DFT results

compound, symmetry, system, theory, remark, "activation energy for W-vacancy-mediated diffusion at equilibrium under W-rich conditions, referenced to the most stable site [eV]", "C-rich equilibrium activation enthalpy of diffusion via V_W, with its most stable site as the zero of energy [eV]"
trigonal W2C, P-31m, "solute Ta atoms, rich limits from the elemental reference phases or the onset of spontaneous vacancy formation, neglecting secondary compound phases", r2SCAN meta-GGA, this method missed its lab check, 4.44, 4.40